Sn2SrBaSe4 (P2/m) | DFT (PBEsol) | Debye temperature (elastic): 230.7 K
AlAuGeSe4 (I-4), on the lattice of AuAlSiSe4 | DFT (PBEsol) | Debye temperature (elastic): 216.1 K
Hg2Mg2SSe3 (P3m1) | r2SCAN meta-GGA | Debye temperature (elastic): 186.8 K
AgYBaTe3 (Cmcm) | DFT (PBEsol) | Debye temperature (elastic): 188.2 K
Cs2Na2Mg4Sb3As (I4mm) | r2SCAN meta-GGA | Debye temperature (elastic): 161.8 K
BeCaAsH (P3m1) | r2SCAN meta-GGA | Debye temperature (elastic): 529.8 K
Al5InP5Sb (Cm) | GFN1-xTB (tight binding) | Debye temperature (elastic): 366.3 K
Sn4PdNiFe2Ta4 (I-4) | DFT (PBEsol) | Debye temperature (elastic): 338.9 K